Simulation summary

Task: estimate the DFT-HSE06 result for the (100) surface of La2Ir2Pt2P3 (space group I-4m2) (6.1 Å film).
Answer: calculated Eg 0.00 eV

Q: What does DFT-PBEsol give for neutral antisite Ag on the Ca sublattice in Ag4CaP2 (space group P4_2/mnm) (28-atom supercell)?
A: The average DOS within approximately ±0.4 eV of the Fermi level is 0.215 states/eV per atom.

Task: estimate the DFT-HSE06 result for Al3P2Sb (space group Imm2).
Answer: formation enthalpy -0.54 eV/atom

Task: estimate the DFT (LDA) result for InBa2 (0 1 0) (space group Pnma) (11.7 Å slab) (remark: doubtful: it includes the strain energy of another functional's geometry).
Answer: surface energy σ 0.49 J m⁻²

Q: What does DFT-PBEsol give for a neutral H interstitial in LaTa4O12 (space group Im-3m) (34-atom cell, from the pure elements)?
A: The E_form is 2.36 eV.

Task: estimate the Hartree-Fock result for a neutral Cs vacancy in Cs2NiCl5 (space group I4mm) (32-atom cell) (remark: doubtful: the result may have an error that comes from the set-up or the analysis).
Answer: calculated largest energy gap near the Fermi level 3.941 eV

Task: estimate the rev-vdW-DF2 result for TaKO3 (11-20) (space group R-3) (5.4 Å slab).
Answer: ionization potential (IP) 6.02 eV

Task: estimate the DFT-HSE06 result for the (101) surface of Lu2BiO2 (space group I4/mmm) (3.6 Å film).
Answer: calculated Eg 0.00 eV
In the lab, bulk Lu2BiO2 (ThCr2Si2 type, I4/mmm) shows a band gap of 0 eV (a metal, no gap).